Computed values

crystal  symmetry  case  functional  work function [eV]  expt.
ThRu3Si2  P6/mmm  (10-11) surface  DFT (PBEsol)  4.5  -
HfMoSb4  Cm, #8  (010) face  r²SCAN+rVV10  4.5  -
Lu3Pt4  R-3, #148  (41-50) face  r²SCAN+rVV10  3.8  -
Li2Ti2Sb2O  I4/mmm, #139  (001) face  DFT (r2SCAN)  3.9  -
ε-Cu3Sn  Cmcm, #63  (010) face  DFT (r2SCAN)  4.5  -
Th2Al  I4/mcm, #140  (111) face  DFT (r2SCAN)  3.3  -
Zr4GaN2  P6_3/mmc, #194  (10-10) face  DFT (r2SCAN)  3.8  -
GdCuSb2  P4/nmm, #129  (001) face  DFT (r2SCAN)  4.8  -
Ti5Si3C  P6_3/mcm, #193  (21-30) face  DFT (PBEsol)  4.6  -
Y2BiO2  I4/mmm, #139  (001) face  r²SCAN+rVV10  5.4  -
A15 Ti3Ir  Pm-3n  (111) surface  DFT (r2SCAN)  3.6  -
InBi (indium bismuthide)  P4/nmm, #129  (102) face  r²SCAN+rVV10  4.2  -
LaCuSb2  P4/nmm, #129  (103) face  r²SCAN+rVV10  4.0  -
Fe5Sn  C2/m, #12  (010) face  DFT (r2SCAN)  4.5  -
Li2BaAs  P4/nmm, #129  (101) face  r²SCAN+rVV10  2.0  -
Hf2SiC  P6_3/mmc, #194  (21-30) face  DFT (r2SCAN)  3.2  -
cubic Laves phase lanthanum dialuminide  Fd-3m, #227  (210) face  DFT (r2SCAN)  3.2  -
ZrPd6Zn  P4/mmm  (101) surface  DFT (r2SCAN)  4.6  -
rutile WO2  P42/mnm  (221) surface  DFT (r2SCAN)  4.4  WO2 (P21/c): work function = 4.95 eV
Ca5Ni2Sb  I4/mcm  (001) surface, no spin  DFT (r2SCAN)  3.8  -
Pd3Pt2  I4/mmm, #139  (001) face  DFT (PBEsol)  5.2  -
Nb2Ni7  C2/m  (100) surface, no spin  DFT (r2SCAN)  4.4  -
NbIrMoS7  C2/m  (100) surface  r²SCAN+D4  5.9  -
Sc4SbTe4  C2/m, #12  (001) face  r²SCAN+rVV10  4.3  -